ThP2S6 (P42/m) by r2SCAN+rVV10 => total magnetic moment per atom 0.00 μ_B/atom
HfGeTe₄ (Cmc2₁) by r2SCAN+D4 => total magnetic moment per atom 0.00 μ_B/atom
Ba₁₂Ga₃O₄ (Im3̄) by r2SCAN+rVV10 => total magnetic moment per atom 0.00 μ_B/atom
B1 YTe by r2SCAN+rVV10 => total magnetic moment per atom 0.00 μ_B/atom
Sc₄SbTe₃ (I4/mmm) by r2SCAN+rVV10 => total magnetic moment per atom 0.00 μ_B/atom
Rb₂CeO₃ (C2/m) by r²SCAN => total magnetic moment per atom 0.00 μ_B/atom
ordered BeTe₀.₇₅S₀.₂₅ (P4̄m2) by r2SCAN+rVV10 => total magnetic moment per atom 0.00 μ_B/atom
CoGeS (P2₁/c) by r²SCAN => total magnetic moment per atom 0.00 μ_B/atom
AlCrW₂O₈ (Cm) by r2SCAN+U => total magnetic moment per atom 0.00 μ_B/atom
Ca₆N₃I₂Cl (P3̄m1) by r²SCAN => total magnetic moment per atom 0.00 μ_B/atom
IrSbS (Pca2₁) by rev-vdW-DF2 => total magnetic moment per atom 0.00 μ_B/atom
Ba₆CeO₈ (Fm3̄m) by HSE => total magnetic moment per atom 0.00 μ_B/atom